First-principles data

According to DFT-HSE06, C$_{8}$H$_{14}$O$_{2}$N$_{2}$ (#2) has a computed least direct gap of 6.40 eV and a computed band gap with spin-orbit coupling of 6.23 eV.